Simulation summary

We ran PBEsol ΔSCF on r²SCAN geometries on a Cl-for-C substitution in 4H-SiC (4H polytype, charge -1, on the C site with 4 Si at 1.88 to 1.90 Å, atom: Si with 3 C at 1.85 Å and 3 Si at 2.48 Å, 2.6 Å from the defect) (remark: such values missed their lab check; the frozen core may make Si's shifts 10 to 20% too large) and found that its core-level Si 2p binding-energy shift (relative to the same site in the perfect crystal) is -1.28 eV and its core-level Si 2p binding-energy shift (relative to the mean over Si's sites in the perfect crystal) is -1.26 eV.

We ran DFT-HSE06 on Sc+Nb co-substituted ZrO₂ with the tetragonal P42/nmc structure (cation-site fractions: 3.12% Sc, 3.12% Nb) (stress-free, one quasi-random Zr30ScNbO64 cell) (remark: not checked against measurements) and found that its shortest edge of the pseudocubic cell is 5.070 Å, its middle edge of the pseudocubic cell is 5.071 Å and its longest edge of the pseudocubic cell is 5.201 Å.

When Pb₂Pt (I4/mcm) (r2SCAN structure) is calculated with r²SCAN + Boltzmann transport with a constant relaxation time (remark: this method missed its lab check on Hall coefficients for a constant mean free path; the mean Hall coefficient's sign depends on the scattering that is assumed), the ordinary weak-field Hall coefficient at 295 K (negative if electron-like) (field along a) is -0.111 ×10⁻¹⁰ m³/C, the ordinary weak-field Hall coefficient at 295 K (negative if electron-like) (field along c) is -1.07 ×10⁻¹⁰ m³/C and the ordinary weak-field Hall coefficient at 295 K (negative if electron-like) (averaged over directions) is -0.430 ×10⁻¹⁰ m³/C.

We ran CCSD(T)//ωB97X-D3(BJ) on the gas-phase oxidative addition Rh(MeCp) + H2O → RhH(MeCp)(OH) (remark: the same calculation in ωB97M-V missed its lab check on transition metals' reaction enthalpies) and found that its reaction enthalpy at 298 K is -137.2 kJ/mol.

We ran rev-vdW-DF2//r²SCAN+rVV10 on the reaction O-SiMe3* + Al2Me6 → O-Al2Me5* + SiMe4 (inhibitor's displacement; following O-H* + SiMe3(NMe2) → O-SiMe3* + HNMe2; the grafted Si is bonded to one O of the surface) on α-cristobalite SiO₂(101) with single silanols (one OH per surface Si) at 4.9 per nm² (1.63 nm² cell) (remark: not checked against measurements) and found that its adsorption energy before reaction (negative if bound) is -0.70 eV, its reaction energy (from the separated reactants to the separated products) is -0.39 eV, its reaction energy (from the separated reactants to the separated products, at the best site found) is -0.70 eV, its reaction energy (from the separated reactants to the adsorbed products, before desorption) is -0.85 eV and its desorption energy of the gaseous product is 0.46 eV.

We ran transition-state theory on rev-vdW-DF2//r²SCAN+rVV10 on Mo(CO)6 adsorbed on a full inhibitor layer of butylamine (bound by BuNH2 + OH* → C4H10N* + H2O; 3.6 per nm²), less one molecule per cell, on amorphous Al2O3 with 7.2 OH per nm² (1.11 nm² cell) (remark: not checked against measurements; one patch of a glass that a learned potential made; the slab has a lower form; with estimated vibrations) and found that its Arrhenius activation energy of molecular desorption (250 °C) is 0.42 eV, its log10 of the rate constant of molecular desorption in s⁻¹ (150 °C) is 11.4, its log10 of the rate constant of molecular desorption in s⁻¹ (250 °C) is 12.4 and its log10 of the rate constant of molecular desorption in s⁻¹ (350 °C) is 13.0.

When the gas-phase dissociative ionization e⁻ + SiHFClI → SiFClI + H⁺ + 2 e⁻ is calculated with CCSD(T)//ωB97X-D3(BJ) (remark: not checked against measurements), the thermochemical threshold energy at 0 K is 17.49 eV.

We ran PBEsol + Boltzmann transport with a constant mean free path on hcp Ca (P63/mmc) (r2SCAN structure) (remark: not checked against measurements) and found that its transverse orbital magnetoresistance Δρ/ρ (averaged over three axes, with field times mean free path at 100 T nm) is 3.4 %, its transverse orbital magnetoresistance Δρ/ρ (averaged over three axes, with field times mean free path at 1000 T nm) is 80 %, its longitudinal orbital magnetoresistance Δρ/ρ (averaged over three axes, with field times mean free path at 100 T nm) is 1.4 % and its longitudinal orbital magnetoresistance Δρ/ρ (averaged over three axes, with field times mean free path at 1000 T nm) is 31 %.

When gaseous TiOF (name: fluorooxotitanium) is calculated with ωB97M-V//ωB97X-D3(BJ) (remark: a ground state's spin is unsure), the change in the anion's energy on relaxing from the neutral's geometry is -0.08 eV.

When a surface Zn atom (bonded to 5 O; 1.1 Å below the adsorbate-free surface's top heavy atom; one of 2 alike) beside intact adsorbed aniline on hydroxylated w-ZnO(0001) with a bridging OH coverage of 5.6 nm⁻² (coverage 0.92 per nm²) is calculated with r²SCAN on r²SCAN+rVV10 geometries (remark: the slab has an unscreened polarization field; a bond of the surface opens), the Bader charge of Zn (ground state) is 1.32 e and the Bader charge of Zn (with the core hole, counting its charge) is 1.91 e.

We ran ωB97X-D3(BJ) on the gas-phase reaction MoOF4 + Si(OH)2(OSiH3)2 → Mo(OSi(OH)(OSiH3)2)(OH)F4 (second reactant: a molecular model of a geminal silanol; surface modeled: silica) and found that its Hirshfeld charge on the Mo in the product is 1.10 e.

We ran ωB97M-V/SMD//B3LYP-D4 with 12 explicit outer waters on the aqueous half-reaction [MoOF4(H2O)] + e⁻ ⇌ [MoOF4(H2O)]⁻ (remark: the method's mean absolute error on like measurements is 0.19 V) and found that its standard reduction potential vs SHE is 1.39 V.

We ran B2GP-PLYP-D3(BJ)//ωB97X-D3(BJ) on the reaction Si₃Cl₈(g) → Si(SiCl₃)Cl₂(g) + SiCl₃(g) (parent molecule: octachlorotrisilane) (remark: not checked against measurements) and found that its bond dissociation energy at 0 K is 3.22 eV.

When the aqueous conversion of [In(C6H4NO2)(H2O)4]²⁺ (octahedral, singlet, ligand bound by 1 carboxyl O and 1 ring N) to [In(C6H4NO2)(H2O)5]²⁺ (capped trigonal prismatic, singlet, ligand bound by 1 carboxyl O and 1 ring N) (balanced by liquid water; ligand, in any protonation state: picolinate) is calculated with PBE0-D3(BJ)/SMD//B3LYP-D4 with no outer waters (remark: not checked against measurements), the standard Gibbs energy change at 25 °C is 16.3 kJ/mol.

When an O atom (bonded to 2 In, 1 Ga and 1 Zn; 3.69 Å from the defect) at interstitial H (charge +1; as a hydroxyl; nearest metals In at 2.6 Å, In at 2.7 Å, Ga at 3.0 Å, Ga at 3.1 Å and Zn at 3.1 Å) in InGaZnO₄ (amorphous, low density, 5.24 g/cm³) is calculated with LAK on r²SCAN geometries (remark: such values missed their lab check; a learned potential made the glass), the quadrupole coupling C_Q of ¹⁷O is 1.70 MHz.

When the gas-phase reaction AlF3(NH2Me) → AlF3 + MeNH2 is calculated with a collision-limit estimate on ωB97M-V//PBE0-D3(BJ) (remark: not checked against measurements), the log10 of an upper bound on the high-pressure rate constant in s⁻¹ (200 °C) is -2.0, the log10 of an upper bound on the high-pressure rate constant in s⁻¹ (300 °C) is 1.5 and the log10 of an upper bound on the high-pressure rate constant in s⁻¹ (400 °C) is 3.9.

When the gas-phase reaction BHF2 → BHF + F is calculated with ωB97M(2)//PBE0-D3(BJ) (remark: not checked against measurements), the bond dissociation enthalpy at 298 K is 718.3 kJ/mol.

We ran r²SCAN ΔSCF on a Ga atom (neighbours O at 1.83, 1.87, 1.88, 1.98 and 2.22 Å; nearest metal Ga at 3.09 Å) in amorphous InGaO_x (In/Ga = 1/1) (defect-free, quenched sample 2) (remark: not checked against measurements; a learned potential made the glass) and found that its core-level Ga 2p binding-energy shift (relative to its element's mean in the defect-free film) is -0.14 eV.

When a Si dangling bond (backed by two Si and one Ge, a centre of the Pb family) near the interface of SiO2 on Si0.75Ge0.25(001) strained to Si (0.9 Å into the Si0.75Ge0.25 from interface 1, total charge 0, reaction: Si• + NH3 → Si-NH2 + H) is calculated with r²SCAN+rVV10 (remark: one path at one site in one model; the bonds that change differ from those named; the released atom ends up bonded, not free; may include a change elsewhere in the stack; the products have a lower arrangement; not checked against measurements), the reverse barrier is 0.53 eV.

When a S-for-O substitution in c-In₂O₃ (charge +1, spin 1/2, about C1 symmetry, nucleus: O with 4 In at 2.13 to 2.26 Å, 3.12 Å from the atom with the most spin) is calculated with DFT-HSE06 (remark: this charge is never the stable one), the isotropic ¹⁷O hyperfine coupling a is -14.7 MHz, the axial ¹⁷O hyperfine coupling b (A∥ = a + 2b) is -7.70 MHz, the quadrupole coupling eQVzz/h of ¹⁷O is -2.07 MHz, the field-gradient asymmetry η is 0.56, the net spin on the atom (in its Voronoi cell) is 0.045 electrons and the net s spin on the atom (in its PAW sphere) is 0.002 electrons.

We ran scalar-relativistic r²SCAN on a single gas-phase pair of neutral Ag and Au atoms (lowest electronic state found, relative to the separate atoms) (remark: not checked against measurements) and found that its interaction energy (0.4 Å apart) is 8233.4 eV, its interaction energy (0.45 Å apart) is 5726.0 eV, its interaction energy (0.5 Å apart) is 4106.4 eV, its interaction energy (0.6 Å apart) is 2264.3 eV, its interaction energy (0.7 Å apart) is 1301.4 eV and its interaction energy (0.8 Å apart) is 763.8 eV.

We ran r²SCAN+rVV10 on an antipolar o-Hf₀.₅Zr₀.₅O₂ (201) film (Pbca, freestanding, 7 cation layers thick) (indexed on a 10.0 × 5.2 × 5.1 Å cell, Hf and Zr in alternate planes, bare) (remark: not checked against measurements) and found that its spacing between cation layers 1 and 2 (counted from the face with the higher vacuum level) is 1.708 Å, its spacing between cation layers 2 and 3 (counted from the face with the higher vacuum level) is 1.752 Å, its spacing between cation layers 3 and 4 (counted from the face with the higher vacuum level) is 1.782 Å, its spacing between cation layers 4 and 5 (counted from the face with the higher vacuum level) is 1.769 Å, its spacing between cation layers 5 and 6 (counted from the face with the higher vacuum level) is 1.781 Å and its spacing between cation layers 6 and 7 (counted from the face with the higher vacuum level) is 1.687 Å.

We ran HSE06 on r²SCAN+rVV10 geometries on a free-standing (001) slab of tetragonal (P42/nmc) ZrO₂ with 6 cation layers (indexed on a 3.6 × 3.6 × 5.2 Å cell, with 1 HCl taken up on each face per 26 Å² cell) (remark: not checked against measurements; the film left that phase as it relaxed, and what it became depends on the search; sensitive to the arrangement of H; the k-mesh can miss a band edge) and found that its ionisation energy (mean of both faces) is 8.58 eV, its electron affinity (mean of both faces) is 3.75 eV and its calculated band gap (counting any surface states) is 4.83 eV.

When the reaction Zn(acac)* → Zn* + acac* on Ru(0001) (acac: acetylacetonate) is calculated with RPBE//rev-vdW-DF2 (remark: the saddle has no imaginary mode on a rigid slab), the activation barrier from the adsorbed reactant is 0.03 eV.